Crystal; Space group; Functional; Magnetic moment [μB/atom]
CN2Th3; P-3m1, no. 164; GGA-PBE; 0.00
P2S6Zn2; C2/m, no. 12; r2SCAN+rVV10; 0.00
MoNi4; I4/m; r2SCAN+rVV10; 0.00
BrHSr; P4/nmm, no. 129; r2SCAN meta-GGA; 0.00
Ba2PtBi; Fm-3m; r2SCAN meta-GGA; 0.10
N4Sc2TiZr; I4/mmm, no. 139; r2SCAN meta-GGA; 0.00
AsRhTh; Pnma, no. 62; r2SCAN meta-GGA; 0.00
B2 IrSc; -; GGA-PBE; 0.00
LiLaTiO4; P4/nmm; r2SCAN+rVV10; 0.00
GeNbSb; I4/mmm, no. 139; GGA-PBE; 0.00
Na5BrCl4; I4/mmm; r2SCAN meta-GGA; 0.00
MnP-type FeP; Pnma, no. 62; r2SCAN meta-GGA; 0.00
CCoLa; Cmcm, no. 63; r2SCAN+rVV10; 0.36
pyrochlore Ge2O7Y2; -; r2SCAN meta-GGA; 0.00
Cs2PtH4; P42/mnm; r2SCAN+rVV10; 0.00
O4PbTi; P2/c, no. 13; r2SCAN+rVV10; 0.00
InNa4O8Y3; C2, no. 5; r2SCAN meta-GGA; 0.00
AgBaGe; P63/mmc, no. 194; r2SCAN meta-GGA; 0.00
cubic O3SrTi; -; rev-vdW-DF2; 0.00
B2TeSe; P-3m1; HSE06+D3; 0.00
Al4C3; Fd-3m, no. 227; r2SCAN meta-GGA; 0.00
ClInO; P4/nmm, no. 129; r2SCAN meta-GGA; 0.00
CoGa5U; P4/mmm, no. 123; r2SCAN meta-GGA; 0.00
Al3BC3; P63/mmc; r2SCAN meta-GGA; 0.00
AcOBr; P4/nmm; r2SCAN meta-GGA; 0.00
GaNiYb; Pnma, no. 62; r2SCAN meta-GGA; 0.00
fluorite-type FeSi2; -; r2SCAN meta-GGA; 0.00
I6Li3Lu; C2, no. 5; r2SCAN+rVV10; 0.00
CeRh; Cmcm; GGA-PBE; 0.00
HgO4W; C2/c, no. 15; r2SCAN+rVV10; 0.00
Br2N2TiZr; P2/c, no. 13; r2SCAN+rVV10; 0.00
MgIn2Se4; R3m; HSE06+D3; 0.00